DFT results

RuSrO4 in I41/a, No. 88 by DFT (r2SCAN) => calculated smallest direct gap 0.93 eV